DFT results

| Compound | Space group | System | Functional | d$_{min}$(Cl-Mo) [angstrom] | off-centre distance of chlorine from the closest ideal silicon site (vacated) [angstrom] |
|---|---|---|---|---|---|
| Mo3Si | Pm-3n | Cl trapped at a vacancy of Si, Cl next to 12 Mo | r²SCAN | 2.49 | 0.44 |